DFT results

| Crystal | Space group | System | Theory | E_f [eV/atom] |
|---|---|---|---|---|
| Zr₂Ta₂Rh | I4/mmm | - | r²SCAN+D3(BJ)+SOC | -0.34 |
| Hf₂TiTe₆ | R3̄ | 2D slab, 1-layer | rVV10 | -0.59 |
| La3Au3AsP2H3 | R3 | - | PET-OMat-S+D3(BJ) (machine-learned potential) | -0.85 |
| MnReIr₈ | P4/m | - | r2SCAN | -0.14 |